First-principles data

[r2SCAN] Heusler Co2MnGa (space group #225), +2% biaxial strain in the (111) plane, other dimensions held: average DOS within approximately ±0.2 eV of the Fermi level = 0.860 states/eV per atom, average v_F = 2.247 10⁵ m/s, near-E_F spin polarization = -11.81 %, highest spin moment of any atom = 3.119 μB, strain energy = 13.31 meV atom⁻¹, average in-plane normal stress (+ tensile, − compressive) = 8.184 GPa [experiment: unstrained Co2MnGa (L21, Fm-3m): ordered moment = 3 μB (for Mn)]